{"compound": "quartz (silica)", "space_group": "#154", "system": "Sn(Si)–Mg(Si) center, spin-1/2 center with charge -1 and roughly C1 symmetry", "method": "DD-PBE0 on HSE06 geometries", "remark": "HSE06, which gave the structure, may spread the hole too far", "net spin on all the Mg atoms [electrons]": -0.01, "net spin on all the O atoms [electrons]": 1.02, "net spin on all the Si atoms [electrons]": 0.00, "net spin on all the Sn atoms [electrons]": -0.01}